Computed values

According to r2SCAN meta-GGA, V_Sc^{0} (next to 2 P, 1 S and 3 Sb) in Sc4Sb2PS (P2/m, no. 10) (32-atom cell) has a density of states within about 0.4 eV of the Fermi energy of 0.301 states/eV per atom.
According to DFT (PBEsol), V_Te^{0} (8-fold site) in Sc7As2Te2 (Imm2, no. 44) (33-atom cell) (remark: doubtful: the average over energy may be far from the value at the Fermi level itself, and can even change the other way) has a density of states within about 0.4 eV of the Fermi energy of 1.063 states/eV per atom.
At the WC level, Ga_i^{0} in Ba2GaSi3 (Fmmm, no. 69) (24-atom cell) shows a density of states within about 0.4 eV of the Fermi energy of 0.528 states/eV per atom.
At the r2SCAN meta-GGA level, O_N (site 3 of 3) in Ti4CrN5 (R-3m, no. 166) (6.67% O) shows a density of states within about 0.4 eV of the Fermi energy of 0.380 states/eV per atom, a DOS spin polarization near E_F of -8.46 %, a cell spin magnetic moment of 6.733 μB and a max. atomic spin moment m_s of 2.408 μB.